DFT-r2SCAN gives GaAu2MgLa (space group I-4m2) a quadrupole coupling size (Mg) of 4.62 MHz, a highest NQR line (Mg) of 1.39 MHz, a field gradient Vzz (Ga) of -2.84 ×10²¹ V/m², a field gradient's asymmetry (Ga) of 0.00, a quadrupole coupling size (Ga) of 11.7 MHz and a highest NQR line (Ga) of 5.86 MHz. DFT-r2SCAN gives LaMgNiZn2 (space group Imm2) a quadrupole coupling size (Mg) of 3.94 MHz, a highest NQR line (Mg) of 1.18 MHz, a field gradient Vzz (Ni) of -5.39 ×10²¹ V/m², a field gradient's asymmetry (Ni) of 0.56, a quadrupole coupling size (Ni) of 21.1 MHz and a highest NQR line (Ni) of 11.1 MHz. r2SCAN+rVV10 predicts that nickel(II) thiocyanate (Ni(SCN)2) (space group C2/m) has a quadrupole coupling size (S) of 34.4 MHz and a highest NQR line (S) of 17.3 MHz. DFT-r2SCAN predicts that PdNiLa2P2 (space group P-6m2) has a quadrupole coupling size (Ni) of 30.2 MHz and a highest NQR line (Ni) of 15.1 MHz. r2SCAN+rVV10 gives BAsSe4 (space group I-4) a quadrupole coupling size (As) of 3.60 MHz, a highest NQR line (As) of 1.80 MHz, a field gradient Vzz (Se) of 46.7 ×10²¹ V/m² and a field gradient's asymmetry (Se) of 0.90. DFT-r2SCAN predicts that Fe9NbTa2 (space group R-3m) has a quadrupole coupling size (Nb) of 57.4 MHz and a highest NQR line (Nb) of 9.57 MHz. DFT-r2SCAN predicts that Ru2KO6 (space group P-31m) has a quadrupole coupling size (Ru) of 17.5 MHz, a highest NQR line (Ru) of 5.15 MHz, a field gradient Vzz (O) of -4.13 ×10²¹ V/m², a field gradient's asymmetry (O) of 0.42, a quadrupole coupling size (O) of 2.56 MHz and a highest NQR line (O) of 0.743 MHz. DFT-r2SCAN gives PdRu2La6 (space group C2/m) a quadrupole coupling size (Pd) of 118 MHz and a highest NQR line (Pd) of 34.2 MHz.